Calculations on one B guest atom on free-standing monolayer 1H-WS$_{2}$ with a top-and-bottom pair of V_S (closest possible) (where the atom lands) with HSE06-D3(BJ) on r²SCAN+rVV10 geometries yield a total magnetic moment μ$_{tot}$ (spin contribution) of 1 Bohr magnetons and a calculated E$_{g}$ at Γ (79-atom periodic sheet) of 0.75 eV.
Calculations on the reaction Ru(C2H5)Cp(CO)2* → Ru(C2H5)Cp(CO)* + CO* on Ru(10-15) precovered with 8.9 O per nm² (A = 1.69 nm²) with RPBE//rev-vdW-DF2 (remark: the layer has a lower arrangement that the search missed; the barrier may be too high, as the path starts above the reactants' lowest state; the layer rearranges into a higher form than its reference, and a lower one may exist; the search may have missed a lower arrangement of the layer; it binds differently on the clean surface) yield a transition-state energy relative to that on the clean surface, both referenced to the gas phase of 1.21 eV.
With LAK on r²SCAN geometries, we obtain for an O atom (bonded to 1 Ga and 3 Zn at 1.86 to 2.01 Å) in non-crystalline Ga-Zn oxide of metal composition Ga:Zn = 1:1 (quenched sample no. 8, free of defects) (remark: such values missed their lab check; a learned potential made the glass; the sign means little, as η is near 1) a C_Q (e²qQ/h) of ¹⁷O of 2.35 MHz.
With r2SCAN, we obtain for silicon at a Σ13 (510)[001] symmetrical tilt grain boundary in body-centered cubic tungsten (1.3 solute atoms/nm²) (remark: this method missed its lab check) an E$_{seg}$ at the most stable site (reference: most stable site in bulk W, negative = bound) of -2.09 eV.
With rev-vdW-DF2 on r²SCAN+rVV10 geometries, we obtain for the reaction Sr-O + NH3 → Sr-NH2 + H-O of one molecule with one Sr-O bond in SrTiO$_{3}$ glass (typical-bond average, N = 3) (remark: the same calculation in r2SCAN+rVV10 missed its lab check on reaction energies; a learned potential made the glass; the search is unsure in glasses with a metal; at some sites the attacked bond doesn't fully break) an energy change on reaction, starting from the free gas and the gas-free glass (negative when favoured) of 1.37 eV.
Calculations on the band of the antisymmetric C-H stretch of CH3 bonded to two Rh (one mode per cell) at the reacting site after the step AlMe3 → AlMe2* + Me* on adsorbate-free Rh(111) (simulation cell of 1.0 nm²) with rev-vdW-DF2 (remark: such values missed their lab check in r2SCAN+rVV10; the product may have lower forms) yield a band position (harmonic approximation) of 2982 cm^-1.
With ωB97X-D3(BJ), we obtain for gaseous MnCp(C2H4)(CO)2⁺ (doublet, cation of: dicarbonyl(cyclopentadienyl)(ethylene)manganese) a Hirshfeld spin population on the Cp ligand of 0.00, a spin population on the ethene ligand (Hirshfeld) of 0.02, a minimum Hirshfeld spin population on a single CO ligand of -0.02 and a max. Hirshfeld spin population per carbonyl ligand of 0.01.
With r²SCAN+rVV10, we obtain for the etch step (*O)2SiF2 + HF(g) + NH3(g) → (*O)SiF3 + *OH + NH3(g) (HF breaking the Si-O back bond, with NH3 as the proton's relay; once the site has reacted with 1 HF) on α-cristobalite SiO$_{2}$(101) with a surface F concentration of 4.9 × 10¹⁴ atoms/cm² (in-plane cell area of 1.63 nm²) (remark: not checked against measurements) an energy change on co-adsorbing the two unreacted molecules (negative means bound) of -1.10 eV, a reaction energy from separated reactants to separated products of -0.40 eV, a reaction energy from separated reactants to separated products at the most favorable site found of -0.52 eV, a reaction energy before product desorption (relative to isolated reactants) of -1.30 eV and an E$_{des}$ of the gaseous product of 0.90 eV.
Calculations on an In atom (neighbours O at 2.05, 2.15, 2.33, 2.40 and 2.52 Å; H at 1.77 Å; nearest metal Zn at 3.18 Å; 1.77 Å from the defect) at an O vacancy holding one H (charge -1; as H on metal; the missing O was bonded to 2 In, 1 Ga and 1 Zn; nearest metals Zn at 2.0 Å, In at 2.2 Å, In at 2.3 Å, Ga at 2.5 Å and Ga at 3.3 Å) in amorphous In-Ga-Zn oxide (In:Ga:Zn = 4:1:1) with LAK on r²SCAN geometries (remark: such values missed their lab check, which had only other elements; a learned potential made the glass; it may ionize in a larger cell; metals trap two of the electrons, and in HSE06 such forms are almost never as stable as charge +1) yield a ¹¹⁵In C_Q of -453 MHz and a quadrupolar asymmetry parameter η$_{Q}$ of 0.35.
Calculations on the reaction CH4(g) + H* → CH3* + H2(g) (exchange with a surface group; the two bonds swap partners) at a surface Si atom on H-covered 3C-SiC(001)(2×1) (surface supercell of 1.52 nm²) with r²SCAN+rVV10 yield a r(C-Si), bond formed, in the product geometry of 1.88 Å.
With r²SCAN with half a core hole, we obtain for an O atom (neighbours Ga at 1.85 Å (which has 4 O), Ga at 1.90 Å (4 O), Ga at 1.94 Å (3 O); 2.88 Å from the defect) at an O vacancy (charge 0; the missing O was bonded to 2 Ga and 1 Zn; nearest metals Ga at 1.6 Å, Ga at 1.7 Å, Zn at 2.6 Å, Ga at 3.0 Å and Ga at 3.3 Å) in amorphous Ga-Zn oxide (Ga:Zn = 5:1) (1 eV broadening, energy scale calibrated to ZnO's measured peak) (remark: such values missed their lab check; a learned potential made the glass) an oxygen K-edge XAS onset (0.25 Mb cross-section threshold) of 533.38 eV, a normalized first moment of the O K-edge XAS spectrum over 528–548 eV of 539.02 eV and an O K-edge XAS peak position (only peak) of 536.0 eV.
Calculations on CH3CN adsorbed on Si-terminated CoSi2(111) precovered with 16.1 Si per nm² (1.12 nm² cell) with rev-vdW-DF2 yield a net QTAIM charge on the adsorbate of -1.14 e, an adsorption-induced work function change of -0.48 eV and a harmonic ν$_{max}$ of the adsorbate of 3033 cm^-1.